rev-vdW-DF2 run on α-cristobalite SiO2(101) with 4.9 single silanols per nm², band of the rock of CH3 bonded to N (mixed with the antisymmetric deformation of CH3 bonded to N; the highest in wavenumber of 3 such; 3 modes per cell) at the reacting site after the step B-O-H* + Hf(NMe2)4 → B-O-Hf(NMe2)3* + HNMe2 (earlier: BCl3 binds at O-H and loses Cl as HCl, then H2O replaces the grafted group's Cl with OH, releasing HCl (twice)), 1.6 nm² cell (remark: such values missed their lab check in r2SCAN+rVV10; the product may have lower forms) finished: intensity-weighted centroid of the harmonic frequencies = 1236 cm⁻¹